Computed values

Formula & Symmetry & System & Theory & Result \\
\hline
Si & - & N on a lattice site paired with the C interstitial ($\mathrm{N_{Si}}$–$\mathrm{C_{i}}$), charge -1, C1 symmetry, local vibrational mode: the 5th highest of 5 & DFT-r2SCAN & mode frequency (harmonic) 584 cm^-1; harmonic LVM frequency (defect carbon as ¹³C instead of ¹²C) 568 cm^-1; harmonic LVM frequency ω with one ³⁰Si instead of ²⁸Si at a distance of 2.00 Å from the defect C atom 582 cm^-1 \\
alpha-quartz SiO2 & P3221 & Hf on Si's site next to interstitial H, charge -1, C1 symmetry, local vibrational mode: the 2nd highest of 4 & RPBE at r2SCAN's lattice & harmonic vibrational frequency (72-site supercell, single k-point) 1463 cm^-1 \\